Computed values

Crystal, Symmetry, Method, Transverse speed of sound in a polycrystal [km/s], Elastic Debye temperature [K]
Ga2Al4PNAs4, Cm, PBEsol, 3.332, 407.3